diamond cubic Si (Fd-3m), W on Si's site, neutral, 2 unpaired electrons by PBEsol (partly with r²SCAN force constants) + T-matrix and Boltzmann transport (remark: the same calculation in r2SCAN missed its lab check; leaves out scattering by the defect's spin or reorientation; rough, as it's largely extrapolated to long waves; from a small supercell, whose images affect the defect strongly) -> phonon thermal conductivity at 300 K and a defect density of 1 × 10²¹ cm⁻³ 14.0 W/mK
4H-SiC, Se_{C}, polytype 4H, site C_h, q = +2, N_def = 1E20 cm^-3, carrier scattering excluded, direction-averaged by HSE06 (partly with r²SCAN force constants) + T-matrix and Boltzmann transport (remark: the same calculation in r2SCAN missed its lab check on dopants that give free carriers) -> LTC at 300 K with the defect modelled solely by its mass difference ΔM 202 W/mK
MgO (Fm-3m), vacancy on Mg's site, [defect] = 1×10²⁰ cm⁻³, q = -2, ignoring scattering from mobile carriers by PBEsol (partly with r²SCAN force constants) + T-matrix and Boltzmann transport (remark: the same calculation in r2SCAN missed its lab check on dopants that give free carriers; the defect's scattering is probably a little low; the change in the bonds probably reaches beyond the atoms calculated; a lower structure may have been missed; this charge state may not be the stable one) -> lattice thermal conductivity at 300 K with a boundary scattering length of 20 nm 16.4 W/mK, lattice thermal conductivity at 300 K with a boundary scattering length of 100 nm 25.5 W/mK, lattice thermal conductivity at 300 K with a boundary scattering length of 1000 nm 33.9 W/mK
wurtzite GaN (P6₃mc), In_{Ga}, charge state 0, defect concentration 1×10²⁰ cm⁻³, orientational average by HSE06 (partly with r²SCAN force constants) + T-matrix and Boltzmann transport (remark: the same calculation in r2SCAN missed its lab check) -> lattice thermal conductivity at 300 K with a boundary scattering length of 20 nm 18.4 W/mK, lattice thermal conductivity at 300 K with a boundary scattering length of 100 nm 43.1 W/mK, lattice thermal conductivity at 300 K with a boundary scattering length of 1000 nm 85.7 W/mK
GaInZnO₄ (R3m), W_{Zn}, ordered approximant, 1e20 defects/cc, each with charge +4, excl. free-carrier scattering, directional avg. by HSE06 (partly with r²SCAN force constants) + T-matrix and Boltzmann transport (remark: the same calculation in r2SCAN missed its lab check on dopants that give free carriers; the defect's scattering is probably a little low; the real, disordered material conducts heat much less well) -> lattice thermal conductivity at 300 K with a boundary scattering length of 20 nm 4.08 W/mK, lattice thermal conductivity at 300 K with a boundary scattering length of 100 nm 6.14 W/mK, lattice thermal conductivity at 300 K with a boundary scattering length of 1000 nm 9.96 W/mK
monoclinic ZrO₂ (P2₁/c), Zn_{Zr}, q = -2, w/o free-carrier scattering, directional avg. by PBEsol (partly with r²SCAN force constants) + T-matrix and Boltzmann transport (remark: the same calculation in r2SCAN missed its lab check on dopants that give free carriers; the defect's scattering is probably a little low; the host's anharmonic force constants fit less well than usual) -> lattice thermal conductivity at 300 K for a defect concentration of 1 × 10¹⁷ cm⁻³ 10.7 W/mK, lattice thermal conductivity at 300 K for a defect concentration of 1 × 10¹⁸ cm⁻³ 10.7 W/mK, κ_ph (T = 300 K, n_def = 1 × 10¹⁹ cm⁻³) 10.4 W/mK, k_ph (300 K, defect conc. 1e20 cm⁻³) 8.41 W/mK, phonon thermal conductivity at 300 K and a defect density of 1 × 10²¹ cm⁻³ 4.51 W/mK
BN (F-43m), P_{B}, q = +1, 1 unpaired spin, defect density 1e20 cm⁻³, without phonon-carrier scattering by HSE06 (partly with r²SCAN force constants) + T-matrix and Boltzmann transport (remark: the same calculation in r2SCAN missed its lab check on dopants that give free carriers; the defect's scattering is probably a little low; leaves out scattering by the defect's spin or reorientation) -> lattice thermal conductivity at 300 K with defect scattering from force-constant changes only 656 W/mK
zinc-blende GaAs (F-43m), B on Ga's site, neutral, 1e20 defects/cm³ by r²SCAN + T-matrix and Boltzmann transport (remark: this method missed its lab check) -> lattice thermal conductivity at 300 K with a boundary scattering length of 20 nm 5.87 W/mK, lattice thermal conductivity at 300 K with a boundary scattering length of 100 nm 11.9 W/mK, lattice thermal conductivity at 300 K with a boundary scattering length of 1000 nm 21.7 W/mK